Computed values

PW91 run on cubic ordered Cs0.75Rb0.25 (Fm-3m), -1% biaxial strain in the (111) plane finished: average DOS within approximately ±0.2 eV of the Fermi level = 0.752 states/eV per atom, average Fermi velocity = 5.678 10⁵ m/s
LAK run on rhombohedral ordered ZnSe0.5Te0.5 (R3m) finished: directionally averaged hole effective mass (harmonic mean) = 0.265 m_0
GGA-PBEsol run on orthorhombic F2 I1 Na1 O2 (Cmcm), -1.2% biaxial strain in the (010) plane finished: theoretical band gap E_g = 4.1 eV
GGA-PBE run on HfSiC2 (P3m1), -1% biaxial strain in the (11-20) plane (remark: without LO-TO splitting) finished: maximum zone-center phonon frequency (no LO-TO splitting) = 854 1/cm
GGA-PBE run on cubic Mg2 O4 Zr1 (Fd-3m) finished: second-order elastic constant C44 = 85.28 GPa, isotropic Poisson ratio (VRH) = 0.309, polycrystalline longitudinal sound velocity = 7.406 km/s, isotropic aggregate V_S = 3.895 km/s, Debye temperature from elastic constants = 569.9 K
DFT-LDA run on tetragonal Al1 Cu1 N2 Rb1 (P-4m2), +1% biaxial strain in the (001) plane finished: total magnetic moment per atom = 0.0 μB per atom
GGA-PBEsol run on 15R-ZnS finished: ΔH_f = -0.8 eV atom⁻¹; vs expt.: ZnS (sphalerite, F-43m): formation enthalpy = -202.9 kJ/mol (298 K)
GGA-PBEsol run on tetragonal In1 Rb1 S2 (I4/mcm) finished: theoretical band gap E_g = 2.2 eV